First-principles data

crystal & symmetry & theory & remark & volume per atom [Å3/atom] \\
\hline
Ba$_4$MnCuSi$_6$ & Fmm2 & DFT (r2SCAN) & not the ground state & 26.0 \\